First-principles data

## Ba2PtSb2 in C2/m, (001) surface
PBEsol results
specific surface energy: 0.4 J/m²

## ordered Sb₂Se₁.₅S₁.₅ (012) in Pmc2₁
r2SCAN+rVV10 results
specific surface energy: 0.3 J/m²

## Sr₂Ga₂O₅ (100) in Pbca
r2SCAN results
specific surface energy: 1.0 J/m²

## InTe-I (100)
RPBE results
specific surface energy: 0.0 J/m²

## alpha-Ti in P63/mmc, (10-12) surface
r2SCAN results
specific surface energy: 2.2 J/m²
measured: Ti (P63/mmc): mean surface energy 1.7 J/m²

## AlIr₂O₆ (11-20) in P321
r2SCAN results
specific surface energy: 2.2 J/m²

## Zr₅TiN₆ (312) in Cmcm
r2SCAN results
specific surface energy: 2.0 J/m²

## ordered Mg₀.₅Zn₀.₅S (103) in I-42d
r2SCAN results
specific surface energy: 0.7 J/m²

## Ba4H6O in P42/nmc, (201) surface
r2SCAN results
specific surface energy: 0.3 J/m²

## Nb6GaSn in Pm-3, (210) surface
r2SCAN results
specific surface energy: 2.0 J/m²

## Sr₈Hf₇VN₁₆ (13-1) in C2/m
PBEsol results
specific surface energy: 0.9 J/m²

## Ti₃AlC₂ MAX phase (10-11)
r2SCAN results
specific surface energy: 2.3 J/m²

## Y₅Ir₃ (201) in P4/ncc
r2SCAN results
specific surface energy: 1.3 J/m²

## Li₂Ba₂HfS₅ (111) in C2/m
r2SCAN results
specific surface energy: 0.5 J/m²

## Pd₅GaAl₂ (114) in I4/mmm
r2SCAN results
specific surface energy: 1.3 J/m²

## NpNi4Pt in F-43m, (311) surface
r2SCAN results
specific surface energy: 1.9 J/m²